r2SCAN+rVV10 gives Hf(OiPr)4 adsorbed on Ru(0001), with a quarter layer of O in hcp hollows (2×2) (coverage 0.57 per nm², intact) a shortest bond from adsorbate Hf to surface Ru of 2.78 Å, a shortest bond from adsorbate Hf to surface O of 2.23 Å, a shortest bond from adsorbate O to surface Ru of 2.16 Å, a shortest bond from adsorbate H to surface Ru of 2.05 Å, a largest change in Hf-O bond length on adsorption of 0.257 Å and a largest change in C-O bond length on adsorption of 0.045 Å.